We ran r2SCAN+rVV10 on tetrakis(dimethylamido)hafnium adsorbed on a full inhibitor layer of 1-hexyne (bound by BuCCH + OH* → C6H9* + H2O; 5.0 per nm²), less one molecule per cell, on amorphous HfO2 surface bearing 6.7 OH groups per nm² (1.19 nm² cell) (remark: one patch of a glass that a learned potential made) and found that its shortest distance from the molecule's H to an inhibitor's H is 2.10 Å, its height of the precursor's Hf above the undisturbed layer's top heavy atom is 0.5 Å and its net Bader charge of the adsorbed molecule is 0.01 e.
When bis(ethylcyclopentadienyl)ruthenium adsorbed on a full inhibitor layer of (dimethylamino)trimethylsilane (bound by SiMe3(NMe2) → SiC5H14N* + ½ H2; 2.0 per nm²) on bare Rh(111) slab (0.99 nm² cell) is calculated with r2SCAN+rVV10 (remark: crowded by its periodic images; r2SCAN+rVV10's magnetism here may be an artefact), the shortest distance from the molecule's H to an inhibitor's H is 2.15 Å, the height of the precursor's Ru above the undisturbed layer's top heavy atom is 1.0 Å and the net Bader charge of the adsorbed molecule is -0.02 e.
We ran r2SCAN+rVV10 on tricarbonyl(trimethylenemethane)ruthenium adsorbed on a full inhibitor layer of diethyl disulfide (bound by Et2S2 → 2 C2H5S*; 2.5 per nm²) on bare Ru(0001) (1.57 nm² cell) and found that its shortest distance from the molecule's H to an inhibitor's H is 2.30 Å, its height of the precursor's Ru above the undisturbed layer's top heavy atom is 3.9 Å and its net Bader charge of the adsorbed molecule is -0.01 e.
We ran r2SCAN+rVV10 on tricarbonyl(trimethylenemethane)ruthenium adsorbed on a full inhibitor layer of butanethiol (bound by BuSH → C4H9S* + H*; 4.4 per nm²) on bare NiSi(010), in the setting Pnma, whose b is the shortest axis (1.13 nm² cell) (remark: the slab has a lower form) and found that its shortest distance from the molecule's H to an inhibitor's H is 2.24 Å, its height of the precursor's Ru above the undisturbed layer's top heavy atom is 1.4 Å and its net Bader charge of the adsorbed molecule is -0.02 e.
We ran r2SCAN+rVV10 on tricarbonyl(trimethylenemethane)ruthenium adsorbed on a full inhibitor layer of 2,2,6,6-tetramethyl-3,5-heptanedione (enol) (bound by Hthd → C11H19O2* + ½ H2; 1.7 per nm²) on TiN (100), bare (1.78 nm² cell) and found that its shortest distance from the molecule's H to an inhibitor's H is 2.22 Å, its height of the precursor's Ru above the undisturbed layer's top heavy atom is 1.4 Å and its net Bader charge of the adsorbed molecule is -0.02 e.
We ran r2SCAN+rVV10 on tetrakis(dimethylamido)hafnium adsorbed on a full inhibitor layer of acetic acid (bound by AcOH → C2H3O2* + ½ H2; 7.2 per nm²) on bare Pt(111) slab (1.67 nm² cell) and found that its shortest distance from the molecule's H to an inhibitor's H is 2.20 Å, its height of the precursor's Hf above the undisturbed layer's top heavy atom is 4.1 Å and its net Bader charge of the adsorbed molecule is 0.01 e.
We ran r2SCAN+rVV10 on (cyclopentadienyl)tris(dimethylamido)hafnium adsorbed on a full inhibitor layer of butanoic acid (bound by nPrCOOH → C4H7O2* + ½ H2; 6.1 per nm²), less one molecule per cell, on bare Cu(111) (1.48 nm² cell) and found that its shortest distance from the molecule's H to an inhibitor's H is 2.22 Å, its height of the precursor's Hf above the undisturbed layer's top heavy atom is 3.2 Å and its net Bader charge of the adsorbed molecule is 0.01 e.
We ran r2SCAN+rVV10 on tetrakis(dimethylamido)hafnium adsorbed on a full inhibitor layer of butyltrihydroxysilane (bound by Si(nBu)(OH)3 → SiC4H11O3* + ½ H2; 5.4 per nm²) on bare W(110) (1.48 nm² cell) and found that its shortest distance from the molecule's H to an inhibitor's H is 2.19 Å, its height of the precursor's Hf above the undisturbed layer's top heavy atom is 3.0 Å and its net Bader charge of the adsorbed molecule is 0.01 e.
When tetrakis(dimethylamido)hafnium adsorbed on a full inhibitor layer of butanethiol (bound by BuSH → C4H9S* + ½ H2; 6.5 per nm²), less one molecule per cell, on NiAl (110), bare (0.92 nm² cell) is calculated with r2SCAN+rVV10 (remark: the reference layer relaxed to a lower form), the shortest distance from the molecule's H to an inhibitor's H is 2.22 Å, the height of the precursor's Hf above the undisturbed layer's top heavy atom is 2.6 Å and the net Bader charge of the adsorbed molecule is 0.02 e.